First-principles data

DyTl2In (space group P4/mmm); PBEsol, Reuss's bound at 300 K; Reuss lower bound on the bulk modulus at T = 300 K from GGA-PBEsol 55.3 GPa
BaCu2LiSb2 (space group P-3m1); DFT (r2SCAN); formation enthalpy -0.59 eV atom⁻¹
Ba4Ti3O10 (space group Fmm2); DFT (r2SCAN); ε_inf 4.99; lowest Γ-point optical vibrational wavenumber 64 cm-1; highest phonon frequency at Γ with the non-analytical term correction 675 cm-1
NaCl-type cesium fluoride; G0W0 with spin-orbit coupling; theoretical bandgap 9.13 eV [experiment: band gap = 9.8 eV (single crystal, direct)]
MgZr2CF4 (space group R-3m); r²SCAN+rVV10, for the best-conducting or the mean polarisation; energy ħω_pl of the lowest plasma resonance (highest-conductivity or mean polarisation) 2.56 eV
orthorhombic TiNiSi (space group Pnma); DFT (r2SCAN); net magnetization 0.00 Bohr magnetons per atom
Li2In2GeSe6 (space group Cc); r²SCAN+rVV10; effective mass of electrons 0.35 m0
Hg2Sr (space group P6/mmm); r²SCAN+rVV10; formation enthalpy -0.57 eV atom⁻¹
LiSe3Sn2 (space group Immm); isotropic Eliashberg theory in r²SCAN; Tc (isotropic Migdal–Eliashberg) 10.5 K
potassium pentaselenide (space group Cmcm); r²SCAN+rVV10; formation enthalpy -0.69 eV atom⁻¹
cadmium telluromolybdate (space group P-42_1m); r²SCAN+D4; lowest Γ-point optical vibrational wavenumber 44 cm-1; highest phonon frequency at Γ with the non-analytical term correction 979 cm-1; lowest principal static relative permittivity 7.49
hexagonal strontium nickelate (space group P6_3/mmc); r²SCAN, of the electrons alone, at long wavelengths; index of refraction (n) 2.390; linear birefringence 0.707
NbS2Cl2 (space group C2/m); r²SCAN+rVV10 with independent particles and r²SCAN+rVV10's gap; independent-particle electronic dielectric constant 6.55
Pd3Se4Tl2 (space group Fmmm); r²SCAN+rVV10; formation enthalpy -0.42 eV atom⁻¹
monoclinic RbTaO3 (space group C2/m); DFT (r2SCAN); density ρ 6.27 g/cm³; signed distance to the hull of all other phases (positive above) -14 meV per atom; cohesive energy Ec 6.30 eV atom⁻¹
CdNaO4V (space group Cmcm); DFT (r2SCAN) (remark: without LO-TO splitting); top zone-centre optical mode 900 cm-1
Al2AuCuTe4 (space group I-42m); DFT (r2SCAN); volume 28.6 Å3/atom
K2TaSbO6 (space group R3); DFT (r2SCAN); density ρ 5.14 g/cm³; signed distance to the hull of all other phases (positive above) 58 meV per atom; cohesive energy Ec 5.22 eV atom⁻¹
Au2Y3 (space group P4/mbm); DFT (r2SCAN); density ρ 8.66 g/cm³; signed distance to the hull of all other phases (positive above) 47 meV per atom; cohesive energy Ec 4.60 eV atom⁻¹; D(EF) 1.30 per eV per atom
BCLi2 (space group R-3m); r²SCAN+rVV10; net magnetization 0.00 Bohr magnetons per atom
Ba3Bi4NaO12 (space group Im-3m); DFT (r2SCAN); formation enthalpy -1.79 eV atom⁻¹
Lu2MgSe4 (space group R-3m); HSE06+D3; formation enthalpy -1.85 eV atom⁻¹
LiTe2Ti (space group P-3m1); r²SCAN+rVV10; density ρ 5.49 g/cm³; signed distance to the hull of all other phases (positive above) 0 meV per atom; cohesive energy Ec 3.87 eV atom⁻¹; D(EF) 0.28 per eV per atom
β-brass (CuZn) (space group Pm-3m); DFT (r2SCAN); net magnetization 0.00 Bohr magnetons per atom
Be2CPt2Y (space group I4/mmm); phonons alone in PBEsol, at 300 K; electron MFP at 300 K 16.4 nm
Au2CsF7 (space group Cc); DFT (r2SCAN); formation enthalpy -1.61 eV atom⁻¹
lead tellurite (space group P2_1/m); G0W0@r²SCAN (with r²SCAN's spin-orbit coupling added); theoretical Eg^dir (G0W0+SOC) 3.92 eV; theoretical Eg,dir − Eg (G0W0+SOC) 0.31 eV
InNaO6Si2 clinopyroxene; hybrid DFT (HSE06); theoretical direct band gap 5.81 eV
NSSc2 (space group P6_3/mmc), compare: mixture; BEEF-vdW against the same mixture; reaction energy for formation from competing phases with the BEEF-vdW functional 22 meV per atom
Ba2GaSi3 (space group P3m1); DFT (PBEsol); resistivity ρ at 300 K 53.3 uOhm cm
LaS2Tl (space group R-3m); hybrid DFT (HSE06); theoretical direct band gap 3.20 eV
F6GaK2Li (space group P4/mmm); hybrid DFT (HSE06); theoretical bandgap 7.40 eV